According to r2SCAN+rVV10, orthorhombic InYbRbSe$_{3}$ (space group Cmcm) has a spin polarization of the current of 14 %.
At the r2SCAN+rVV10 level, monoclinic Sn$_{3}$TeSe$_{6}$ (space group P2$_{1}$/m) shows an E$_{form}$ of -0.3 eV/atom.
At the r²SCAN level, orthorhombic InZn$_{2}$Ca$_{2}$ (space group Immm) shows a real relative permittivity (n² − k²) at 633 nm of -15 and an ε$_{2}$ at 633 nm of 14.
According to r²SCAN, orthorhombic NpIn$_{2}$SbO$_{8}$ (space group Cmmm) has a m$_{h}$* along c of 16 mₑ and an a-axis hole mass m$_{h}$,a of 20 mₑ.
At the r²SCAN level, weberite-type TaDy$_{3}$O$_{7}$ (space group C222$_{1}$) shows a density of states effective mass for electrons of 1.7 mₑ, a N$_{c}$ at 300 K of 5.5e+19 cm⁻³, a CB1–CB2 separation of 0.09 eV, a m$_{h}$* of 2.0 mₑ, a hole DOS mass m$_{dh}$ of 2.2 mₑ and a N$_{V}$ (300 K) of 8e+19 cm⁻³.
At the r²SCAN level, orthorhombic ScAgBaS$_{3}$ (space group Cmcm) shows a sulfur 3p band centre (filled states only, valence band top at zero) of -2.51 eV.
At the r²SCAN level, rhombohedral SnGa$_{8}$Ag$_{6}$ (space group R$\bar{3}$) shows a 450 nm reflectance of 78 %, a 550 nm reflectance of 80 %, a 633 nm reflectance of 81 % and a 650 nm reflectance of 81 %.
According to r²SCAN, CuAuSb2 (space group Amm2) has a Cu 3d PDOS per atom integrated over occupied states of 9.7, a barycentre of the filled part of the Cu 3d band referenced to the Fermi energy of -3.02 eV, an Au 5d PDOS per atom integrated over occupied states of 9.6, a barycentre of the filled part of the Au 5d band referenced to the Fermi energy of -5.22 eV, a Sb 5s PDOS per atom integrated over occupied states of 1.8 and a barycentre of the filled part of the Sb 5s band referenced to the Fermi energy of -9.25 eV.
At the r²SCAN level, orthorhombic Ca$_{3}$SrS$_{4}$ (space group Cmmm) shows a ΔE$_{hull}$ of 15 meV per atom, an E$_{coh}$ of 4.93 eV/atom and a crystallographic density D$_{x}$ of 2.88 g/cm^3.
According to r²SCAN, ThNi4Cd (space group F-43m) has a smallest nickel–nickel separation d$_{min}$ of 2.48 Å, a minimum nickel–cadmium bond distance d$_{min}$ of 2.94 Å and a minimum thorium–nickel bond distance d$_{min}$ of 2.94 Å.
At the r²SCAN level, orthorhombic Zn$_{3}$CuBa$_{2}$ (space group Fmmm) shows an imaginary part of the interband dielectric function at 3 eV of 4.2 and an imaginary part of the interband dielectric function at 5 eV of 3.7.
According to r²SCAN, orthorhombic CrV$_{6}$Si (space group Amm2) has an imaginary part of the interband dielectric function at 0.5 eV of 70, an imaginary part of the interband dielectric function at 0.75 eV of 62, an imaginary part of the interband dielectric function at 1 eV of 62, an imaginary part of the interband dielectric function at 1.25 eV of 46, an imaginary part of the interband dielectric function at 1.5 eV of 36 and an imaginary part of the interband dielectric function at 2 eV of 24.
According to r²SCAN, triclinic Cu$_{6}$Rh$_{2}$Ni (space group P$\bar{1}$) has a mean net atomic charge of Ni from Bader analysis of 0.04 e, a mean net atomic charge of Rh from Bader analysis of -0.29 e and a mean net atomic charge of Cu from Bader analysis of 0.09 e.
At the r²SCAN level, VPt4 (space group I4/m) shows a resistivity–mean free path product along the worst axis of 12.1 ×10⁻¹⁶ Ω m².
According to r²SCAN, tetragonal NiCo$_{3}$Y$_{2}$Ge$_{4}$ (space group P$\bar{4}$m2) has a B$_{0}$ of 136 GPa.
At the r²SCAN level, Rh4CuAl3 (space group Pmmm) shows a minimum rhodium–aluminum bond distance d$_{min}$ of 2.53 Å and a minimum rhodium–copper bond distance d$_{min}$ of 2.57 Å.
According to r²SCAN, BaInOsO6 (space group P312) has an energy separation to the next valence band of the same spin of 1.37 eV.
At the r²SCAN level, orthorhombic AlNbZr$_{2}$ (space group Cmcm) shows a spectral position of the reflectivity minimum of 580 nm and a reflectivity at the dip wavelength of 53 %.
According to r2SCAN+U, MgCoO3 (space group P-1) has a mean net atomic charge of Mg from Bader analysis of 1.76 e, a mean net atomic charge of Co from Bader analysis of 1.70 e and a mean net atomic charge of O from Bader analysis of -1.15 e.
According to r²SCAN, Nb14MoZn (space group P4/mmm) has an elastic tensor component C$_{11}$ of 251 GPa, an elastic tensor component C$_{12}$ of 138 GPa, an elastic tensor component C$_{13}$ of 135 GPa, an elastic tensor component C$_{33}$ of 255 GPa, an elastic tensor component C$_{44}$ of 17.7 GPa and an elastic tensor component C$_{66}$ of 7.1 GPa.
According to r²SCAN, orthorhombic Ru$_{6}$Nb$_{5}$Ta (space group Cmmm) has a Ta 5d partial density of states at the Fermi level per eV per Ta atom of 0.46, a Nb 4d partial density of states at the Fermi level per eV per Nb atom of 0.95 and a Ru 4d partial density of states at the Fermi level per eV per Ru atom of 0.72.
At the r2SCAN+U level, triclinic Ca$_{3}$Cr$_{3}$P$_{4}$O$_{16}$ (space group P$\bar{1}$) shows an E$_{form}$ of -2.8 eV/atom.
At the r2SCAN+rVV10 level, monoclinic IrLa$_{4}$Te$_{2}$S (space group P2/m) shows a real relative permittivity (n² − k²) at 633 nm of 6.7 and an ε$_{2}$ at 633 nm of 4.0.
At the r2SCAN shifted to the HSE06 gap level, ErMoB4 (space group Pbam) shows a refractive index n (λ → ∞) of 5.34, an optical dielectric constant of 28.5, a refractive index at 589 nm of 3.84, a long-wavelength Δn of 0.473, a birefringence at 589 nm of 0.290 and a direct absorption edge (α = 1 μm⁻¹) of 0.68 eV.
According to r²SCAN, tetragonal InPd$_{9}$Zr$_{2}$ (space group I4mm) has an E$_{form}$ of -0.7 eV/atom.
At the r²SCAN level, rhombohedral AuOF (space group R$\bar{3}$) shows an elastic tensor component C$_{11}$ of 73.7 GPa, an elastic tensor component C$_{12}$ of 39.7 GPa, an elastic tensor component C$_{13}$ of 29.3 GPa, an elastic tensor component C$_{33}$ of 37.8 GPa, an elastic tensor component C$_{44}$ of 20.6 GPa and an elastic tensor component C$_{14}$ of -13.8 GPa.
At the r²SCAN level, monoclinic MoSnSr$_{2}$O$_{6}$ (space group P2$_{1}$/c) shows a mean net atomic charge of Sr from Bader analysis of 1.62 e, a mean net atomic charge of Sn from Bader analysis of 2.56 e, a mean net atomic charge of Mo from Bader analysis of 2.29 e and a mean net atomic charge of O from Bader analysis of -1.35 e.
At the r²SCAN level, orthorhombic VNb$_{2}$B$_{4}$ (space group Immm) (remark: metallic, and in good metals electrons carry most of the heat) shows a B/G of 1.32, a longitudinal speed of sound of 9.13 km/s, a S-wave velocity V$_{S}$ of 5.60 km/s, an average speed of sound of 6.19 km/s, a characteristic Debye temperature Θ of 858 K and a theoretical minimum κ$_{L}$ of 2.5 W/(m·K).
At the r²SCAN level, tetragonal Pd$_{5}$YCaP$_{2}$ (space group P4/mmm) shows a volume of 17 Å³/atom.
According to HSE06, C9H14BrNO (space group Cc) has a calculated lowest direct bandgap of 4.70 eV and a calculated band gap with SOC of 4.64 eV.
According to r²SCAN, orthorhombic SnPdSe (space group Pca2$_{1}$) has a density of states at the Fermi level of 0.049 per eV per atom.
At the r²SCAN level, orthorhombic Al$_{5}$Hf$_{3}$ (space group Pmmm) shows an E$_{form}$ of -0.4 eV/atom.